Computed values

According to r²SCAN, a (100) slab of Bi$_{2}$InS$_{4}$ (Pbam) (terminated by S over S and Bi) has a work function of 4.43 eV.
At the r²SCAN level, a (001) slab of Sc$_{2}$NiSi$_{2}$ (C2/m) (terminated by Sc over Si) shows a work function of 3.57 eV.
At the r²SCAN level, a (100) slab of L12 MgAg$_{3}$ (terminated by MgAg over 2 Ag) shows a work function of 3.82 eV.
According to r²SCAN, a (111) slab of La$_{3}$Ru$_{4}$Sn$_{13}$ (Pm$\bar{3}$n) (terminated by 3 Sn over Sn) has a work function of 4.24 eV.